intermetallic HfSn2(11-20) surface (P6_222) by r2SCAN → work function 4.06 eV